{"compound": "MgZn2O3", "space_group": "Imm2", "method": "r²SCAN", "optical permittivity ε_opt": 3.70, "vibrational part of the static dielectric constant": 3.90, "index of refraction": 1.92, "birefringence Δn": 0.021, "R (below Eg)": 0.100, "electronic polarizability [Å³ per formula unit]": 8.00}
{"compound": "half-Heusler HfRhSb", "method": "r²SCAN", "optical permittivity ε_opt": 14.6, "vibrational part of the static dielectric constant": 6.02, "index of refraction": 3.82, "birefringence Δn": 0.000, "R (below Eg)": 0.342, "electronic polarizability [Å³ per formula unit]": 12.0}
{"compound": "orthorhombic copper(II) tantalate", "method": "HSE", "optical permittivity ε_opt": 4.90, "index of refraction": 2.21, "birefringence Δn": 0.136, "R (below Eg)": 0.143, "electronic polarizability [Å³ per formula unit]": 14.3}
{"compound": "RbCa(CO3)F", "space_group": "P-62m", "method": "r²SCAN", "optical permittivity ε_opt": 2.34, "vibrational part of the static dielectric constant": 5.09, "index of refraction": 1.53, "birefringence Δn": 0.109, "R (below Eg)": 0.044, "electronic polarizability [Å³ per formula unit]": 7.92}